ωB97M-V/C-PCM//B3LYP-D4 gives Mo–O bond cleavage in MoO2(OH)-OMoO2OH (MoO3 cluster model) by two HF molecules in aqueous solution (explicit solvation by 3 further H2O, 1 mol/L etchant with its constituents already together, a pathway other than the lowest identified, initiated by coordination of the new group to the metal) (remark: this method missed its lab check; the metal has fewer neighbors than in many solids, so may react far more easily than its film; the metal may hold too few waters; ωB97M-V's barriers on metals are below measured ones; forms with a further bridge, which can be much lower, were left out) an activation free energy at 25 °C (largest rise from the reactants or any earlier minimum) of 36.5 kJ/mol.

PBE0-D3(BJ)/SMD//B3LYP-D4 predicts that NH2O⁻-mediated Si–Si scission of SiH3-SiH3 (a cluster representing silicon) in aqueous medium (3 additional explicit H₂O, etchant at 1 mol L⁻¹, associative reaction path) (remark: this method missed its lab check) has an activation free energy at 25 °C (largest rise from the reactants or any earlier minimum) of 52.4 kJ/mol and a log10 of the Eyring rate constant per bond (s⁻¹) at 25 °C and 1 M etchant of 3.6.

ωB97M-V/SMD//B3LYP-D4 predicts that the aqueous cleavage of the Si-N bond of Si(NHSiH3)(NH2)2-NHSiH3 (a cluster model of silicon nitride) by HF2⁻ with NH4⁺ (3 further explicit waters, etchant at 1 mol/L, its parts already together, an alternative to the lowest path found, associative path) (remark: this method missed its lab check; ωB97M-V's Si-N barriers are far below those from measured etch rates) has an activation free energy at 25 °C (largest rise from the reactants or any earlier minimum) of 54.0 kJ/mol.

ωB97M-V/SMD//B3LYP-D4 gives the oxidation of Si(OH)3-H at the Si-H bond by aqueous H2O2 in the presence of HCl (cluster + 3 explicit waters, 1 mol dm⁻³ etchant as a preassociated complex, competing non-lowest path, multistep oxidation) (remark: this method missed its lab check) an activation free energy at 25 °C (largest rise from the reactants or any earlier minimum) of 114.4 kJ/mol.